Calculated properties

r²SCAN+rVV10//rev-vdW-DF2 gives the reaction CH3C(CH)CH2* → CH3C(CH)CH* + H* on Si-terminated hexagonal MoSi2(10-11) (remark: not checked against measurements) a reaction energy for separately adsorbed reactants and products of -0.51 eV.

PBEsol on rescaled r²SCAN geometries (VASP) predicts that a substitutional lead atom occupying the silicon site at the (0001) stacking fault of type I3 (T2) in elemental silicon (space group P6_3/mmc) (0 charge state, referenced to the corresponding site in the bulk) (remark: not checked against measurements) has an E_seg (hexagonal stacking, 1.2 Å from the fault midplane) of 0.003 eV and an E_site at d = 2.0 Å from the fault center (cubic layer) of 0.061 eV.

DFT (LDA) predicts that layered hexagonal (held flat) Al0.75Sc0.25N with B on 8.33% of the cation sites (clamped to the wurtzite phase's (0001) plane at +1% biaxial strain, one quasi-random Al32Sc12B4N48 cell) (remark: not checked against measurements) has a lattice constant a of 3.218 Å and a c-axis lattice parameter of 4.427 Å.

rev-vdW-DF2//r²SCAN+rVV10 gives the reaction GeH2(g) → GeH2* (addition to dangling bonds; the Ge atom bridges the two sites) at neighbouring atoms of two dimers in one row (bare Ge and bare Ge) on bare silicon (001) wafer surface, 2×1 reconstructed (surface cell area 2.36 nm²) (remark: not checked against measurements; a state with two lone dangling bonds may have a lower, spin-polarized form) a reaction energy with the separated reactants as the zero of energy, to the product of -2.09 eV.

a collision-limit estimate on ωB97M(2)//PBE0-D3(BJ) with Lindemann falloff predicts that the gas-phase reaction Ru(MeCp)2 → Ru(MeCp) + MeCp (remark: not checked against measurements; far from the other functionals) has a log10 of the upper limit to the rate constant in s⁻¹ at 300 °C in 100 Pa of N2 of -34.7.

r²SCAN ΔSCF gives N on O's site next to a vacancy of O in monoclinic ZrO2 (space group P21/c) (charge -1, on the O site with 4 Zr at 2.15 to 2.27 Å, atom: N with 4 Zr at 2.10 to 2.23 Å and 2 O at 2.58 to 2.69 Å, part of the defect) (remark: such values missed their lab check) a N 1s binding energy minus that of nitrogen substituting for oxygen in charge state -1 of 0.07 eV, a N 1s initial-state CLS vs. N_O (q = -1) of 0.13 eV and a final-state contribution to the N 1s core-level shift relative to N on the O site in charge state -1 of -0.06 eV.

RPBE on r²SCAN geometries predicts that substitutional Co solute on the Ru site at a coherent (10-12) twin boundary in elemental ruthenium (space group P6_3/mmc) (remark: not checked against measurements; this method finds another magnetic state) has a ΔE_seg (smaller-volume site in the fault plane, negative = segregation favored) of -0.417 eV.

r²SCAN+rVV10 predicts that P21/c HfO2 co-doped with 12.5% La and 6.25% Ge on the cation sublattice, charge-compensated by vacancies on 3.12% of O sites (σ = 0, single SQS configuration, Hf26La4Ge2O62) (remark: not checked against measurements; the monoclinic phase is strongly distorted) has an orientationally averaged ε_∞ of 4.52.

harmonic transition-state theory on optB88-vdW//rev-vdW-DF2 predicts that the reaction HCO* → CO* + H* on Al-terminated Al3Ti(110) (remark: the same calculation in rev-vdW-DF2 missed its lab check on barriers) has a log10 k_f(200 °C) in s⁻¹ of 8.3, a log10 k_f(300 °C) in s⁻¹ of 9.3, a log10 k_f(400 °C) in s⁻¹ of 10.1 and a log10 k_b (s⁻¹ per site, unit coverages) at 300 °C of 8.0.

rev-vdW-DF2//r²SCAN+rVV10 gives GaMe3 adsorbed on Ge(100)-(2×1), with one Cl on each dimer atom (coverage 0.78 per nm², intact) (remark: not checked against measurements; at best metastable, as a reacted form is lower in r2SCAN+rVV10) an electronic adsorption energy ΔE_ads, exothermic negative of -0.31 eV.

DFT (LDA) gives a (110)-oriented rock-salt MgO/CaO superlattice (2 and 2 cation planes in turn, stress-free, space group Pmmn, pseudocubic axes a ≤ b, single domain at 0 K and fixed strain) (remark: not checked against measurements; r2SCAN+rVV10 misses the rise in permittivity seen in real (Be,Mg)O films) an average static dielectric constant of 20.0, a static dielectric constant perpendicular to the layers of 12.1, a static ε_r (E ∥ a) of 12.4, a total (electronic + ionic) dielectric constant along b of 12.4 and an ε_c(0) of 35.0.

DFT-PBEsol gives P42/nmc-phase Hf0.5Zr0.5O2 whose cation sites are 12.5% Al and whose O sites are 3.12% vacant, the vacancies compensating the dopant (lattice-matched to the polar phase's (001) plane under +2% biaxial strain, own minimum-energy orientation, cation disorder from a single Hf14Zr14Al4O62 SQS) (remark: not checked against measurements; the tetragonal cell is distorted, and is tetragonal only on average) a calculated electronic band gap (counting any defect levels) of 3.72 eV.

r²SCAN-D4//ωB97X-D3(BJ) predicts that the gas-phase dissociative electron attachment e⁻ + SiH2Ph → SiH2⁻ + Ph (remark: not checked against measurements) has a thermochemical threshold at 0 K of 2.03 eV.

PBEsol ΔSCF on r²SCAN+rVV10 geometries gives an F atom (bonded to Cl; accepting an H bond from N; one of 3 alike) of intact adsorbed ClF3 on (0001)-oriented β-Si3N4 with surface concentrations of 6.0 × 10¹⁴ NH2/cm² and 6.0 × 10¹⁴ NH/cm² (θ = 0.67 nm⁻²) (remark: its lab check passed, but had no case like this; at best metastable, as a reacted form is lower; less sure, as electrons probably drifted into a level that the hole pulls down) a F 1s BE (vs. E_vac of the adsorbate-free surface, one-point calibration to experiment) of 688.07 eV.

DFT-r2SCAN predicts that V_OH defect (one H inside an O vacancy) in a-In-Ga-Zn-O with In:Ga:Zn = 1:1:4 (q = -1, H–Zn = 1.65 and 1.89 Å, nearest O at 2.49 Å from H) (remark: a learned potential made the glass; this method's wavenumbers just missed their lab check) has a highest hydrogen mode frequency, harmonic of 1459 cm^-1 and a q_Bader(H) of -0.45 e.

RPBE on rescaled rev-vdW-DF2 geometries predicts that a single Sb-for-Co substitution 2.1 Å under the mixed Al–Co termination of CoAl(110) (remark: the same calculation in rev-vdW-DF2 missed its lab check on pure metals; metastable, as a structure with a displaced host atom lies over 1 eV lower) has a substitution energy ΔE_sub (Sb source: SbH3 gas minus 3/2 H2, Co sink: bulk ferromagnetic Co) of 2.05 eV and a segregation energy ΔE_seg referenced to a like site 4.1 Å beneath the surface (negative values favour this site) of -1.30 eV.

DFT-r2SCAN gives the fcc Cu(001) / Al-terminated CsCl-type RuAl(001) junction (listed from the bottom up, matched at 13:10 surface cells, strained by up to 1.7%, each crystal's close-packed rows turned from the last one's by 15°) (remark: this method missed its lab check; an idealized interface) an interfacial work of adhesion, RuAl overlayer on Cu of 2.30 J m-2.

RPBE gives Sb on Ru's site in B2 RuAl (space group Pm-3m) (remark: not checked against measurements) a defect relaxation volume of 9.8 Å^3, a rate of change of formation energy with (001) in-plane biaxial tensile strain of -126 meV/% and a dE_f/dε (uniaxial stress ∥ [100], tensile ε > 0) of -43 meV/%.

LAK ΔSCF on r²SCAN geometries predicts that an In atom (neighbours O at 2.02, 2.07, 2.08, 2.15 and 2.25 Å; nearest metal In at 3.12 Å) in amorphous In-Ga-Zn oxide (In:Ga:Zn = 5:1:3) (defect-free, quenched sample 2) (remark: not checked against measurements; a learned potential made the glass) has an In 3d core-level binding energy shift relative to the In average in the defect-free film of -0.22 eV.

DFT-r2SCAN gives an O atom (bonded to 2 In and 2 Zn; 2.99 Å from the defect) at interstitial H (charge -1; as H on metal; nearest metals Zn at 1.7 Å, Zn at 1.8 Å, In at 2.2 Å, Zn at 3.3 Å and Zn at 3.3 Å) in amorphous In-Zn oxide (In:Zn = 1:1) (remark: such values missed their lab check; a learned potential made the glass; usually not the lowest form at this charge; includes a lasting rearrangement of the glass) a C_Q(¹⁷O) of 2.78 MHz and a quadrupolar asymmetry parameter η_Q of 0.49.

rev-vdW-DF2 gives CH2CH* ⟶ CH2C* + H* at the Al-terminated (110) facet of γ-phase TiAl (remark: not checked against measurements) a reaction energy for separately adsorbed reactants and products of -0.44 eV.

r²SCAN with HSE06 band edges predicts that a tungsten dopant on an yttrium site (W_Y) in rhombohedral yttrium oxide fluoride has a max. stable charge state q of 3 e.

DFT-r2SCAN gives a gold interstitial (Au_i) in bixbyite diindium trioxide (space group Ia-3) (lowest-energy state along the hop path) (remark: not checked against measurements) a V_rel (q = +1, E_F = VBM) of 18.7 Å^3 and a relaxation volume ΔV_rel of the +1 charge state, Fermi energy at the conduction band edge of 24.1 Å^3.

r²SCAN + SOC + Boltzmann transport with a constant mean free path predicts that ZrCo6Ge6 (space group P6/mmm) (after r2SCAN structural relaxation) (remark: the same calculation in r2SCAN missed its lab check; so anisotropic that a polycrystal's value can lie far from the mean) has an apparent carrier concentration from the magnitude of the mean Hall coefficient at 295 K of 2.81 ×10²² cm⁻³ and a Hall mobility at 295 K divided by the mean free path in nm of 1.44 cm² V⁻¹ s⁻¹.

harmonic transition-state theory on RPBE//rev-vdW-DF2 predicts that the reaction CH4* → CH3* + H* on Pt(111) (remark: the reactant is unbound in this method, so this means little) has a log10 k_f(200 °C) in s⁻¹ of 1.9, a log10 k_f(300 °C) in s⁻¹ of 3.5 and a log10 k_f(400 °C) in s⁻¹ of 4.7.

r²SCAN+rVV10 gives wurtzite BeO containing 8.33 at.% magnesium relative to total cations (zero external stress, random alloy modelled by one Be44Mg4O48 SQS, no domain walls) (remark: not checked against measurements) a C11 of 412 GPa, a C12 of 132 GPa, a C13 of 105 GPa, a C33 of 418 GPa and a C44 of 133 GPa.

DFT-r2SCAN predicts that wurtzite Al0.75Sc0.25N containing 8.33 at.% gallium relative to total cations ((0001) film, +2% biaxial strain, one Al32Sc12Ga4N48 SQS, single-domain) (remark: the same calculation in r2SCAN+rVV10 missed its lab check) has a piezoelectric strain coefficient d33,f of a clamped thin film, normal to the film plane of 12.59 pm/V.

DFT-r2SCAN predicts that a Zn atom (bonded to 4 O; 3.42 Å from the defect) at an O vacancy holding one H (charge +1; as H on metal; the missing O was bonded to 3 In and 1 Ga; nearest metals Ga at 1.9 Å, In at 2.3 Å, In at 2.4 Å, In at 2.5 Å and In at 3.0 Å) in amorphous InGaZnO4 of low density (5.53 g/cm³) (remark: such values missed their lab check; a learned potential made the glass) has a zinc-67 quadrupolar coupling C_Q of 12.8 MHz and a quadrupolar asymmetry parameter η_Q of 0.53.

HSE06-D3(BJ)//r²SCAN+rVV10 gives the reaction Zn(NMe3)2* + 2 Cl* → Zn vacancy + ZnCl2(NMe3)2(g) at a top Zn atom (originally bonded to 4 Cl) on δ-ZnCl2(100) surface (surface unit cell of 1.82 nm²) (remark: not checked against measurements; a state may be metastable; includes a rearrangement of the surface) a desorption energy of the volatile etch product of 1.64 eV.

vdW-DF2 predicts that GaCl3 adsorbed on the Ir(111)(2×2)-O surface with O in fcc hollows at 1/4 ML (non-dissociative adsorption, θ = 0.98 nm⁻²) (remark: at best metastable, as a reacted form is lower in r2SCAN+rVV10) has a shortest adsorbate–surface Ga–O distance of 1.99 Å.

r²SCAN with HSE06 band edges gives Na on Hf's site in monoclinic HfO2 (space group P21/c) (with the pure elements as reservoirs) (remark: not checked against measurements) a formation energy ΔE_f with the Fermi level at the center of the bandgap of 7.47 eV and a ground-state defect charge for E_F − E_V = E_g/2 of -3 e.

DFT-r2SCAN gives the Σ53 (720)[001] symmetric tilt grain boundary in fcc Rh (remark: this method missed its lab check) a γ_GB of 1.679 J m-2 and an areal excess volume of 0.35 Å.